Simulation summary

Within DFT-r2SCAN, Se_O in cubic indium oxide (M_tot = 1 μ_B at q = +1, M_tot = 0 μ_B at q = 0) (remark: one charge is never the lowest (negative U); such energies were too low in their lab check) is found to have a vertical photoionization energy for electron emission from charge state 0 of 1.58 eV.

Within DFT-r2SCAN, Cl_C–C_i in 4H-silicon carbide (space group No. 186) (hexagonal C site, spin moment 1 μB in charge state 0 and 0 μB in charge state -1) (remark: it has rearranged away from the named sites; such energies were too low in their lab check) is found to have a vertical photoionization energy for electron emission from charge state -1 of 0.56 eV and a classical (Franck-Condon) emission energy for radiative hole capture at charge -1 of 2.05 eV.

F_O in θ-alumina (O site with Al coordination number 3 and average bond distance 1.79 Å, supercell moment 1 μB for charge 0, 0 μB for charge -1, metastable atomic arrangement for charge -1) was studied in DFT-HSE06 (remark: one charge is never the lowest (negative U); such energies were too low in their lab check), where its vertical photoionization energy for electron emission from charge state -1 equals 2.64 eV and its classical (Franck-Condon) emission energy for radiative hole capture at charge -1 equals 3.94 eV.

As_Ge in argutite (germanium dioxide) (M_tot = 1 μ_B at q = 0, M_tot = 0 μ_B at q = -1) was studied in DD-r2SCAN (remark: one charge is never the lowest (negative U); such values missed their lab check), where its vertical photoionization energy for electron emission from charge state -1 equals 2.17 eV and its classical (Franck-Condon) emission energy for radiative hole capture at charge -1 equals 2.83 eV.

P_Si–P_Si in low quartz (silica) (M_tot = 0 μ_B at q = +2, M_tot = 1 μ_B at q = +1) was studied in DD-r2SCAN (remark: one charge is never the lowest (negative U); the pair isn't bound at some charges; such values missed their lab check), where its vertical photoionization energy for electron emission from charge state +1 equals 8.22 eV and its classical (Franck-Condon) emission energy for radiative hole capture at charge +1 equals 2.36 eV.

Li_Zn–N_O in IGZO (space group No. 10) (cation-ordered structure, O site coordinated by 2 Ga + 2 Zn (mean distance 2.03 Å), total magnetic moment 1 μB for q = -1 and 0 μB for q = -2) was studied in DD-r2SCAN (remark: the pair isn't bound at some charges; such values missed their lab check), where its vertical photoionization energy for electron emission from charge state -2 equals 2.14 eV and its classical (Franck-Condon) emission energy for radiative hole capture at charge -2 equals 1.95 eV.

Within DD-r2SCAN, In_Hf in hafnium oxide (space group No. 29) (M_tot = 0 μ_B at q = -1, M_tot = 1 μ_B at q = -2) (remark: one charge is never the lowest (negative U); such values missed their lab check) is found to have a vertical photoionization energy for electron emission from charge state -2 of 1.66 eV and a classical (Franck-Condon) emission energy for radiative hole capture at charge -2 of 5.22 eV.

Within DFT-r2SCAN, V_O–V_Zr in ordered Hf0.5Zr0.5O2 (space group No. 7) (at an O site coordinated by 2 Hf and 1 Zr (mean distance 2.11 Å), magnetic moment 1 μB in charge state +1 and 0 μB in charge state 0, metastable configuration in charge state 0) (remark: the host also self-traps holes; such energies were too low in their lab check) is found to have a vertical hole photoionization energy of the defect in charge state +1 of 2.26 eV.